r2SCAN ΔSCF on r2SCAN+rVV10 geometries gives a surface Ru atom (bonded to 9 Ru, and to F of the adsorbate; 1.2 Å below the adsorbate-free surface's top heavy atom; one of 3 alike) beside reacted SF6 (split into F3S (with no bond to the surface) and 3 × F (on Ru)) on Ru(0001) surface with a 1/4 ML p(2×2) oxygen adlayer in hcp hollow sites (0.99 nm⁻² coverage) (remark: its lab check passed, but had no case like this; other products may be lower) a Ru 3d5/2 binding energy (referenced to the Fermi level, calibrated to one measured line) of 280.05 eV, a Ru 3d5/2 chemical shift referenced to the substrate's own Ru 3d5/2 line of 0.05 eV, an initial-state contribution to the Ru 3d5/2 core-level shift relative to the substrate peak of 0.07 eV and a Ru 3d5/2 core-level shift from the substrate line (final-state part only) of -0.02 eV.